Computed values

m-ZrO2, Ca atom occupying a Zr lattice site, N↑ − N↓ equivalent to 1 μB at q = -1 and 0 μB at q = -2
functional: HISS
remark: one charge is never the lowest (negative U); such values missed their lab check
Eem for electron capture at q = -1 (vertical, if radiative): 3.18 eV

aqueous half-reaction [Cu(OH)(H2O)5]⁺ + e⁻ ⇌ [Cu(OH)(H2O)] + 4 H2O
functional: PBE0-D3(BJ)/SMD//B3LYP-D4 with no outer waters and a literature proton hydration energy
remark: the same calculation in ωB97M-V/SMD missed its lab check; the method's mean absolute error on like measurements is 0.38 V
standard electrode potential vs SHE: 0.46 V

gas-phase reaction Ge(NH2)(NMe2)3 → Ge(NMe2)3 + NH2
functional: ωB97M-V//PBE0-D3(BJ)
remark: not checked against measurements
BDE_298: 359.7 kJ/mol
Gibbs free energy of reaction at 298 K and 1 bar: 310 kJ/mol
Gibbs free energy of reaction at 500 K and 1 bar: 275 kJ/mol
Gibbs free energy of reaction at 700 K and 1 bar: 241 kJ/mol

surface reaction AlH2(Me-amd)(ads) → AlH2(ads) + Me-amd(ads) on Al/Rh-terminated RhAl(110), Me-amd: N,N'-dimethylacetamidinate
functional: rev-vdW-DF2
remark: this method missed its lab check; only an estimate, as no saddle converged; further bonds break past the saddle
activation barrier relative to the adsorbed reactant: 1.92 eV
ETS − E(gas-phase reactant): -1.48 eV

rutile MgF2, Sb atom occupying a Mg lattice site
functional: DFT-HSE06
shortest Sb–F bond length, q = 0: 2.18 angstrom
off-centre displacement of the Sb atom at charge 0: 0.02 angstrom
shortest Sb–F bond length, q = -1: 2.21 angstrom
off-centre displacement of the Sb atom at charge -1: 0.02 angstrom
shortest Sb–F bond length, q = -2: 2.11 angstrom
off-centre displacement of the Sb atom at charge -2: 0.98 angstrom

gas-phase dissociative electron attachment e⁻ + StBu → tBu + S⁻, parent molecule: tert-butanethiyl radical
functional: PBE0-D3(BJ)//ωB97X-D3(BJ)
remark: not checked against measurements
reaction threshold energy from thermochemistry at 0 K: 0.82 eV

HfF4 (bulk) (C2/c), etch reaction HfF4(s) + 4 Hhfac(g) → Hf(hfac)4(g) + 4 HF(g)
functional: HSE06-D3(BJ)//r2SCAN+rVV10
remark: only r2SCAN+rVV10 has a lab check's verdict
overall reaction energy per atom removed: 1.85 eV

clean cubic TaN(100) in a distorted geometry, N atom (bonded to 2 Ta of the surface) of reacted NF3 (split into N (on Ta) and 3 × F (on Ta)), at a coverage of 0.65/nm²
functional: r2SCAN+rVV10
remark: the thin slab distorts; the surface is metastable, as it has a lower form; other products may be lower
shortest N–Ta_surf bond distance: 1.83 angstrom
longest N–Ta bond length to the surface: 1.92 angstrom
height z (z = 0 at the top heavy atom of the adsorbate-free surface): 1.3 angstrom

interstitial H near the interface of Si4O5N2 on Si(001), 0.5 Å into the Si from interface 2, bonded to 1 N at charge +1, bonded to 1 Si at charge -1, Fermi level at the VBM of Si, against H2 molecules
functional: DFT-r2SCAN
remark: one site in one model; not checked against measurements
E_form(q = 0): 1.16 eV
E_form(q = -1): 1.65 eV

gaseous pyrazole
functional: B2GP-PLYP-D3(BJ)//ωB97X-D3(BJ)
vertical IP: 9.59 eV
adiabatic IE: 9.29 eV

alpha-quartz SiO2 (P3221), As on Si's site next to interstitial H, charge +1, spin 1/2, about C1 symmetry, nucleus: O with 1 Si at 1.65 Å and 1 As at 1.72 Å, 1.72 Å from the atom with the most spin
functional: r2SCAN on HSE06 geometries
remark: this charge is never the stable one
¹⁷O CQ: -8.09 MHz
integrated spin magnetization in the atom's Voronoi volume: 0.040 electrons

one added water molecule (whole or as two hydroxyls) in amorphous In-Ga oxide (In:Ga = 1:5), at a site beside a void where it rests at charge 0 as two hydroxyls, with O bonded to Ga at 1.85 Å, Ga at 2.17 Å, and O bonded to Ga at 1.87 Å, Ga at 1.94 Å, Fermi level at the conduction band minimum, against water vapour
functional: DD-PBE0
remark: a learned potential made the glass; not checked against measurements, and a related check on crystals missed; without dispersion; one site in one model
E_form, charge state 0: -0.41 eV

bare Cu(111), surface Cu atom (bonded to 9 Cu, and to 2 C of the adsorbate; 0.1 Å above the adsorbate-free surface's top heavy atom; one of 2 alike) beside intact adsorbed CpH, coverage 1.14 per nm²
functional: PBEsol ΔSCF on r2SCAN+rVV10 geometries
remark: its lab check passed, but had no case like this
Cu 2p3/2 XPS peak position on a Fermi-referenced binding-energy scale calibrated with one measured line: 932.88 eV
ΔBE(Cu 2p3/2) vs. the substrate peak: 0.07 eV

C-type Y2O3, Au at an interstitial site, μi = μi(pure element) for every species
functional: DFT-HSE06
remark: a lower state may be missing; an unsure finite-size correction; not checked against measurements
E_f(q = +5, EF = E_VBM): -0.78 eV

gas-phase reaction SiMe3(OEt) → SiMe2(OEt) + Me
functional: a collision-limit estimate on ωB97M(2)//PBE0-D3(BJ)
remark: not checked against measurements
log10 of an upper bound on the high-pressure rate constant in s⁻¹ at 200 °C: -24.8
log10 of an upper bound on the high-pressure rate constant in s⁻¹ at 300 °C: -17.2
log10 of an upper bound on the high-pressure rate constant in s⁻¹ at 400 °C: -11.8

gaseous SnMeI⁻, doublet, anion of: iodo(methyl)tin
functional: ωB97X-D3(BJ)
zero point energy (ZPE): 0.961 eV
ω_min (harmonic): 116 cm^-1
highest harmonic frequency ω_max: 3126 cm^-1